Computed values

At the PBE level, the lutetium scandium hafnium oxide Lu2Sc2Hf3O12 (P-1) shows an E_form of -3.50 eV per atom. According to r2SCAN, the niobium carbide Nb10C7 (C2/m) has an E_form of -0.61 eV per atom.